Computed values

PBEsol gives AlB2-type yttrium diboride(11-20) surface (film 9.8 angstroms in thickness) a DOS within ~0.2 eV of EF of 0.478 states/eV per atom.